Q: What does DFT-r2SCAN give for 99Ru Mössbauer spectroscopy of Ta2VRu5 (space group #55)?
A: The mean IS (vs. metallic Ru) is -0.04 mm/s.

Task: estimate the DFT-r2SCAN result for the 99Ru Mössbauer spectrum of La2Ru3Ga5 (space group Ibam).
Answer: mean IS (vs. metallic Ru) -0.38 mm/s

Task: estimate the DFT-r2SCAN result for the 99Ru Mössbauer spectrum of Ru5Pt7 (space group Cm).
Answer: mean IS (vs. metallic Ru) -0.19 mm/s

Q: What does DFT-r2SCAN give for 99Ru Mössbauer spectroscopy of Zr5TiRu4 (space group #123)?
A: The mean IS (vs. metallic Ru) is -0.04 mm/s.

Task: estimate the DFT-r2SCAN result for the 99Ru Mössbauer spectrum of Ru3PtAl4 (space group R-3m).
Answer: mean IS (vs. metallic Ru) -0.46 mm/s

Task: estimate the DFT-r2SCAN result for 99Ru Mössbauer spectroscopy of Ti3Ru4Al (space group #166).
Answer: mean IS (vs. metallic Ru) -0.10 mm/s

Q: What does DFT-r2SCAN give for 99Ru Mössbauer spectroscopy of CrRu6Ga5 (space group #65)?
A: The mean IS (vs. metallic Ru) is -0.50 mm/s.

Task: estimate the DFT-r2SCAN result for 99Ru Mössbauer spectroscopy of V2MoRu3 (space group #123).
Answer: mean IS (vs. metallic Ru) 0.09 mm/s

Q: What does DFT-r2SCAN give for 99Ru Mössbauer spectroscopy of Ti5CrRu6 (space group #71)?
A: The mean IS (vs. metallic Ru) is 0.02 mm/s.

Task: estimate the DFT-r2SCAN result for 99Ru Mössbauer spectroscopy of Y2WRu5B2 (space group #127).
Answer: mean IS (vs. metallic Ru) -0.16 mm/s

Q: What does DFT-r2SCAN give for 99Ru Mössbauer spectroscopy of Hf2Ru3Sb2 (space group #160)?
A: The mean IS (vs. metallic Ru) is -0.51 mm/s.

Task: estimate the DFT-r2SCAN result for 99Ru Mössbauer spectroscopy of Zr4Ru3Pd (space group #47).
Answer: mean IS (vs. metallic Ru) -0.01 mm/s